Calculated properties

PBE0-D3(BJ) predicts that the gas-phase reaction Ta(SiMe3)Cl4 → TaCl4 + SiMe3 has a d(Ta-Si) to the leaving ligand in the reactant of 2.668 Å, a total Wiberg-Mayer bond order to the leaving ligand of 0.82, a relaxed stretching force constant of the bond being broken of 124 N/m, a q_Bader(LG), reactant (LG = leaving group) of 0.15 e and a ΔE_elec for dissociation into unrelaxed fragments of 251 kJ/mol.